Compound & Case & Method & Remark & Result \\
\hline
bare NiSi (010) substrate (Pnma axes, b < a, c) & F atom (bonded to Si of the surface; one of 3 alike) of reacted ClF3 (split into Cl (on Si) and 3 × F (on Si)), coverage 0.89 per nm² & RPBE ΔSCF on r2SCAN+rVV10 geometries & not checked against measurements; the thin slab distorts; the surface is metastable, as it has a lower form; other products may be lower & F 1s binding energy shift relative to the average over inequivalent F atoms bonded to Cl in gas-phase ClF$_{3}$, with the adsorbate-free surface's work function added -3.67 eV \\
m-HfO$_{2}$ (110) slab in vacuum (P21/c, 8 cation layers) & with 3 HCl taken up on each face per 38 Å² cell & LDA on r2SCAN+rVV10 geometries & not checked against measurements & γ$_{surf}$ (mean of both faces, relative to the crystal and free HCl at 0 K) -0.5 J/m^2; formation energy relative to monoclinic P21/c bulk and gas-phase HCl at 0 K -143.1 meV per cation; mean HCl uptake energy per molecule, relative to the adsorbate-free film (negative if downhill) -1.736 eV \\
aqueous oxidation of the Ge-Ge bond of GeH2(GeH3)-GeH3 (a cluster model of germanium) by H2O2 with NH3 & 3 further explicit waters, etchant at 1 mol/L, its parts already together, one-step oxidation & ωB97M-V/C-PCM//B3LYP-D4 & this method missed its lab check; probably too high, as this functional overestimates saddles with a long O-O bond; ωB97M-V's barriers for Ge and SiGe are far above those from measured etch rates & Gibbs energy of activation at 25 °C taken as the largest increase from the reactants or any preceding minimum 151.3 kJ/mol; log10 k (Eyring, per bond, k in s⁻¹, 25 °C, 1 M preassociated etchant) -13.7 \\
an interstitial O2 molecule in amorphous In-Ga oxide (In:Ga = 1:2) & at a site beside a void where it rests at charge 0 as a triplet O2 molecule, with O bonded to no metal, and O bonded to no metal, Fermi level at the conduction band minimum, against O2 gas & HISS & a learned potential made the glass; not checked against measurements, and a related check on crystals missed; without dispersion; one site in one model; includes a lasting rearrangement of the glass & energy of formation for charge state -1 0.29 eV; energy of formation for charge state -2 -0.97 eV \\